DFT results

| crystal | space group | method | remark | conduction-band effective mass [m_e] |
|---|---|---|---|---|
| K2Li4BiSb | Pmm2 | PBEsol+D3(BJ) | doubtful: it relaxed to a cell whose proportions differ from the given one's by over 8% | 0.19 |
| Sr4TiSnO8 | #12 | DFT (PBEsol) | doubtful | 2.20 |
| Pb4Te2Br3Cl | #8 | rSCAN | - | 0.25 |
| LiGaSTe | #9 | r2SCAN meta-GGA | doubtful | 0.53 |
| Ba3Sr3AsP2Br3 | Cm | PBEsol+D3(BJ) | doubtful | 0.41 |
| Rb2H4SeSI2 | Pmm2 | PBEsol+SOC | - | 0.38 |
| Pb4SnSe2Te3 | #160 | HSE06 hybrid DFT | doubtful | 0.14 |
| Hg2SnGeP4 | #82 | HSE06 hybrid DFT | - | 0.04 |
| Ga2AlP2As | I-4m2 | LDA (VWN) | - | 0.12 |
| MgCdSi2Sb3As | #1 | r2SCAN meta-GGA | doubtful | 0.18 |
| K2Ca2SbBi | #99 | HISS+SOC | - | 0.21 |
| Mg3Zn4Se7 | #160 | DFT (PBEsol) | - | 0.13 |
| Ac2Lu2Te5S | Cm | r2SCAN meta-GGA | - | 0.45 |
| Ca3Sn2O7 | #65 | DFT (PBEsol) | - | 0.28 |
| LuCuO2 | #194 | DFT-LDA | - | 0.66 |
| SnBiO2Cl | #107 | rev-vdW-DF2 | - | 0.29 |
| CdHg2Se2Te | Imm2 | HSE06 hybrid DFT | doubtful: the gap is so narrow that the bands may be inverted | 0.03 |
| Mg4HgSe2Te3 | #44 | r2SCAN+rVV10 | - | 0.18 |
| Ca2Zr2PbGeO10 | #1 | DFT (PBEsol) | - | 0.74 |
| Pb2AlTaO6 | #225 | mBJ | - | 0.32 |
| YSbO2S | #156 | r2SCAN meta-GGA | - | 0.55 |
| SnPb2ZnSeTe3 | Pm | HSE06 hybrid DFT | - | 0.21 |
| Al6WO12 | #148 | PBEsol+U | doubtful | 5.92 |
| Cd3Mg3Se5Te | #156 | DFT (PBEsol) | - | 0.12 |
| KAgF2 | #194 | r2SCAN+D4 | - | 0.57 |
| CuCdInS3 | Cm | HISS | - | 0.18 |
| Pb2Sn2SeS2Te | #8 | vdW-DF2 | doubtful | 0.20 |
| Y6MoO12 | #148 | r2SCAN meta-GGA | doubtful | 6.25 |
| MgGaAlSe2STe | #1 | N12 | - | 0.24 |
| RbLi2InBr6 | #148 | r2SCAN meta-GGA | - | 0.76 |
| TlSbTeO6 | #149 | LMBJ | - | 0.51 |
| AgCaAsS4 | #82 | r2SCAN meta-GGA | - | 0.37 |